Simulation summary

Compound & Space group & System & Functional & Result \\
\hline
Cd1 Mg2 Se3 & Cmc2$_{1}$ & temperature: 900, bands: hse06, carriers: holes, doping: 19 & strained cells' stresses (r2SCAN+rVV10) & longitudinal (P-wave) modulus fed into AMSET 73 GPa \\
YInTe3 & R3m & - & r2SCAN+rVV10 & lowest zone-centre optical mode frequency -3 1/cm; frequency of the highest optical mode at the Γ point (LO–TO splitting included) 198 1/cm \\
Al1 Sc1 Tc1 & Imma & - & r²SCAN & net magnetization 0.00 μB per atom \\
BaCaSn & Pnma & (100) surface & r2SCAN+rVV10 & surface energy 0.67 J m⁻² \\